{"compound": "Cl on O's site in amorphous In-Zn oxide (In:Zn = 1:3)", "system": "mean over sites, Fermi level at the conduction band minimum, against ½Cl2 and ½O2", "method": "DFT (r2SCAN)", "remark": "a learned potential made the glass; not checked against measurements; some sites trap no further electrons", "E_f (q = +1) [eV]": 1.15}
{"compound": "F on O's site in amorphous In-Ga-Zn oxide (In:Ga:Zn = 1:2:1)", "system": "at an O site originally bonded to Zn at 1.87 Å, Zn at 1.91 Å, In at 1.99 Å, Fermi level at the conduction band minimum, against ½F2 and ½O2", "method": "hybrid DFT (HSE06)", "remark": "a learned potential made the glass; not checked against measurements; one site in one model", "E_f (q = +1) [eV]": -0.55}
{"compound": "β-Ga2O3 (space group C2/m) doped with 1.6×10²¹ cm⁻³ F (2.78% substitution on the O sublattice)", "system": "periodic supercell, dopant charge state q = 0, site next to 3 Ga (1 on tetrahedral sites), undoped r2SCAN cell parameters, site point group m, SOC not included", "method": "LAK on r2SCAN geometries", "remark": "not checked against measurements; another form is close in energy, and other methods may prefer it", "E_F − E_C [eV]": 1.324}
{"compound": "wurtzite AlN with Mg on 8.33% of the cation sites and Hf on 8.33% of the cation sites", "system": "stress-free, one quasi-random Al40Mg4Hf4N48 cell, single domain", "method": "DFT (r2SCAN)", "remark": "not checked against measurements", "elastic modulus C11 [GPa]": 356, "elastic modulus C12 [GPa]": 139, "elastic modulus C13 [GPa]": 114, "elastic modulus C33 [GPa]": 305, "elastic modulus C44 [GPa]": 110}
{"compound": "ferroelectric o-phase (Pca21) Hf0.5Zr0.5O2 (001) layer between two grounded Mo (110) contacts", "system": "8 cation planes thick, ordered alloy, bcc Mo strained to fit the film, abrupt single-domain model, polarization counted from cubic fluorite, with W in place of all the outermost cations and 1 O added for each outermost cation at its top interface, polarized toward the top interface", "method": "RPBE on r2SCAN+rVV10 geometries", "remark": "not checked against measurements", "ΔΦ_Bn (top interface, vs. stoichiometric interface) [eV]": -0.03}
{"compound": "gaseous SnO(OH)", "system": "name: hydroxooxotin", "method": "binary-encounter-Bethe (BEB) theory on Hartree-Fock orbitals with an ωB97M-V threshold", "remark": "not checked against measurements", "σ_ion (total, electron impact, 12 eV) [Å²]": 0.243, "σ_ion (total, electron impact, 15 eV) [Å²]": 0.896, "σ_ion (total, electron impact, 20 eV) [Å²]": 2.30, "σ_ion (total, electron impact, 30 eV) [Å²]": 4.34, "σ_ion (total, electron impact, 50 eV) [Å²]": 6.04, "σ_ion (total, electron impact, 70 eV) [Å²]": 6.49}
{"compound": "HfAl2O5 in non-crystalline form", "system": "reaction Hf-O + H2O → Hf-OH + H-O of one molecule with one Hf-O bond, site: one bond selected for low TS energy, length: 2.07 Å, attacked Hf neighbours: 7 O, leaving O neighbours: 2 Al + 1 Hf, angles to the bond at O: 103°, 104°", "method": "r2SCAN on r2SCAN+rVV10 geometries", "remark": "barely checked against measurements; a learned potential made the glass; other bonds change too; probably about 0.2 eV too low, to judge by coupled cluster on molecules; the search is unsure in glasses with a metal; the attacked bond doesn't fully break; includes a lasting rearrangement of the glass", "E(TS) − E(free molecule) − E(empty glass) [eV]": 0.24}
{"compound": "rutile TiO2 with 2 Al for Ti and 1 O vacancy in 16 formula units", "system": "lowest arrangement found, (001) film clamped to the lattice of RuO2, space group Fmm2, the ideal rutile cell's axes a ≤ b", "method": "r2SCAN+rVV10", "remark": "not checked against measurements; the rutile cell can't hold a distortion that may lower it", "lattice parameter along the a axis [Å]": 4.466, "cell parameter along the b axis [Å]": 4.466, "c-axis length [Å]": 2.987, "unit-cell volume per formula unit (V/Z) [Å^3]": 29.78, "max(abs(α − 90°), abs(β − 90°), abs(γ − 90°)) [degrees]": 1.1}
{"compound": "NMe3 adsorbed on bare RuO2(110)", "system": "coverage 0.85 per nm², intact", "method": "r2SCAN+rVV10", "remark": "the slab's magnetism is unchecked; the slab's magnetism is probably much exaggerated", "surface deformation energy [eV]": 0.26, "adsorbate deformation energy [eV]": 0.10, "ΔE_int of the deformed adsorbate and slab [eV]": -2.24, "non-local dispersion part of the adsorption energy [eV]": -0.49}
{"compound": "single-layer h-BN (no substrate) with Ge_B next to V_N", "method": "r2SCAN+rVV10", "remark": "not checked against measurements", "association energy (neutral defects, positive means attraction) [eV]": 4.29}
{"compound": "gaseous RuCl(NH2)", "system": "name: amidochlororuthenium", "method": "binary-encounter-Bethe (BEB) theory on Hartree-Fock orbitals with an ωB97M-V threshold", "remark": "not checked against measurements; its ionization threshold is unsure; Hartree-Fock's electronic state may differ from DFT's", "σ_ion (total, electron impact, 10 eV) [Å²]": 0.175, "σ_ion (total, electron impact, 12 eV) [Å²]": 0.602, "σ_ion (total, electron impact, 15 eV) [Å²]": 2.04, "σ_ion (total, electron impact, 20 eV) [Å²]": 4.49, "σ_ion (total, electron impact, 30 eV) [Å²]": 7.73, "σ_ion (total, electron impact, 50 eV) [Å²]": 10.3}
{"compound": "step in which adsorbed TiI4 and adsorbed AlH3 react to give adsorbed AlH3I and adsorbed TiI3 on Al-terminated Al3Ti(110)", "method": "RPBE//rev-vdW-DF2", "remark": "this method puts whole depositions too far uphill", "reaction energy with each species adsorbed separately [eV]": -0.15}
{"compound": "Si-Si bond cleavage by aqueous HF in the SiH2(OH)-Si(GeH3)3 cluster model of SiGe", "system": "with 3 extra explicit water molecules and 1 M etchant, via an associative route", "method": "PBE0-D3(BJ)/SMD//B3LYP-D4", "remark": "this method missed its lab check", "Gibbs free energy barrier at 25 °C (largest rise from the reactants or any preceding minimum) [kJ/mol]": 66.2, "log10(k_Eyring/s⁻¹) per bond at 25 °C with 1 mol/L etchant": 1.2}
{"compound": "the gas-phase dissociation imidazole⁺ → C3H3N2 (SMILES C1=CN=C[N]1) + H⁺", "method": "ωB97M-V//ωB97X-D3(BJ)", "remark": "not checked against measurements", "dissociation energy at 0 K [eV]": 8.85}
{"compound": "Ga-substituted perovskite SrTiO3 (1 Ga_Ti + 1 H_i per 8 f.u.)", "system": "unstressed, most stable arrangement identified, Pm space group, pseudo-cubic notation with a ≤ b ≤ c", "method": "PBEsol on r2SCAN+rVV10 geometries", "remark": "not checked against measurements; its symmetry isn't settled", "site-averaged aa component of the Ga Born effective charge tensor [e]": 4.23, "mean Ga BEC along b [e]": 3.75, "mean Born effective charge Z*_cc of Ga [e]": 4.36, "site-averaged aa component of the O Born effective charge tensor [e]": -3.04, "mean O BEC along b [e]": -2.93, "mean Born effective charge Z*_cc of O [e]": -3.07}
{"compound": "4H-SiC (P63mc) with Al on 1.56% of the Si sites (7.6×10²⁰ cm⁻³)", "system": "periodic array of neutral dopants, site beside 4 C (hexagonal), at the undoped r2SCAN lattice, site symmetry 3m, no spin-orbit coupling", "method": "HSE06 on r2SCAN geometries", "remark": "this method missed its lab check; another form is close in energy, and other methods may prefer it", "optical effective mass along c of the undoped host in the rigid-band approximation at the same hole concentration [m_0]": 1.01, "m*_opt ⊥ c (rigid-band model of the undoped host at the same hole density) [m_0]": 1.08}